At the SCAN level, ScAuAg (I4mm) shows a heat of formation of -0.75 eV per atom.